First-principles data

hexagonal HfB<sub>2</sub>(10-11) on top of cubic ZnSe(110) / r²SCAN+rVV10 with HSE06 band edges (remark: this method failed a lab check: a barrier's change between two metals on one substrate) / φ<sub>Bn</sub>: 0.204 eV / φ<sub>Bp</sub>: 2.14 eV
cubic CaSe(100)/orthorhombic LaOS(201) heterointerface / r²SCAN+rVV10 with HSE06 band edges / ΔE<sub>v</sub> (CaSe relative to LaOS): -0.460 eV / ΔE<sub>c</sub> (CaSe relative to LaOS): -0.127 eV
CaSnO3/PbTiO3 on PrScO3(001) / a dielectric-dependent hybrid+SOC / ΔE<sub>v</sub> (CaSnO<sub>3</sub> relative to PbTiO<sub>3</sub>): -1.87 eV / calculated bandgap of CaSnO<sub>3</sub>: 4.61 eV / calculated bandgap of PbTiO<sub>3</sub>: 2.30 eV
hexagonal MoS<sub>2</sub>(0001) on hexagonal InN(11-20) / r²SCAN+rVV10 / work of separation: 0.468 J m-2 / minimum distance across the interface d<sub>min</sub>: 2.88 Å / interface dipole barrier: -0.262 eV
I4/mmm TiH2(101) on F-43m AlP(110) / r²SCAN+rVV10 with HSE06 band edges (remark: this method failed a lab check: a barrier's change between two metals on one substrate) / φ<sub>Bn</sub>: 0.387 eV / φ<sub>Bp</sub>: 1.88 eV
cubic TaN(100) on tetragonal LiOH(001) / r²SCAN+rVV10 / minimum distance across the interface d<sub>min</sub>: 1.78 Å / interface dipole barrier: 2.23 eV
Fm-3m RbF(100) on P4mm BaTiO3(100) / r²SCAN+rVV10 / work of separation: 1.74 J m-2 / minimum distance across the interface d<sub>min</sub>: 2.06 Å / interface dipole barrier: -2.66 eV
Pnma SrHfO3(001) on Pnma LaInO3(100) / r²SCAN+rVV10 / work of separation: 2.92 J m-2 / minimum distance across the interface d<sub>min</sub>: 2.08 Å / interface dipole barrier: -0.0174 eV